Simulation summary

According to HISS, interstitial H near the interface of amorphous HfO2 on amorphous InGaZnO4 (5.8 Å into the amorphous InGaZnO4 from interface 2, bonded to 1 O at charge +1, bonded to 1 O at charge -1) (remark: one site in one model; shallow levels aren't counted) has a stable defect charge from VBM to CBM of amorphous InGaZnO<sub>4</sub> of 1 e.
According to HISS, V_O–F complex near the a-SiO<sub>2</sub>/a-InGaZnO<sub>4</sub> interface (5.6 Å into the a-SiO<sub>2</sub> from interface 1) (remark: one site in one model; shallow levels aren't counted) has a stable defect charge from VBM to CBM of amorphous InGaZnO<sub>4</sub> of 1 e.